{"formula": "Ba2HfSTe2Se", "sg": "Immm", "xc": "DFT (r2SCAN)", "calculated lowest direct band-gap energy E_dir [eV]": 0.559}
{"formula": "Sc3Ga2Al3P8", "sg": "Cmm2", "case": "+1.6% biaxial strain in the (001) plane, other dimensions held", "xc": "DFT (PBEsol)", "hole effective mass mh* harmonically averaged over directions [mₑ]": 1.517, "ΔE vs. the undeformed cell [meV atom⁻¹]": 5.269, "mean in-plane stress σ∥ (positive = tensile) [GPa]": 2.401}
{"formula": "Sb2Te3", "sg": "R-3m", "case": "on the lattice of Pt2Te3", "xc": "rev-vdW-DF2", "remark": "doubtful", "density of states within about 0.2 eV of the Fermi energy [states/eV per atom]": 0.401}
{"formula": "Y6Sb5S", "sg": "C2/m", "xc": "r2SCAN-L", "calculated energy band gap [eV]": 0.00}